formula & symmetry & case & functional & remark & energy barrier to diffusion parallel to the (010) plane uncorrected for zero-point vibrations [eV] & energy barrier to diffusion parallel to the (010) plane with zero-point vibrational energy from r2SCAN [eV] \\
\hline
TiSi2 & Cmcm & H interstitial migration & PBEsol on rescaled r²SCAN geometries & not checked against measurements & 0.25 & 0.21 \\